DFT results

Compound; System; Method; Remark; Solute contribution to the specific grain boundary resistance [fΩ m²]; AR [fΩ m²]; Mean electron reflectivity [%]; Ballistic Landauer conductance per unit area [×10¹⁵ S/m²]
S at the Σ3 (111)[11̄0] STGB in bcc Mo; interstitial, 5.82 solute atoms per nm²; LAK + Landauer transport; "the same calculation in r2SCAN missed its lab check on pure metals' clean boundaries; the solute changed the boundary's structure; may not be converged"; 0.6; 1.41; 62.1; 0.4409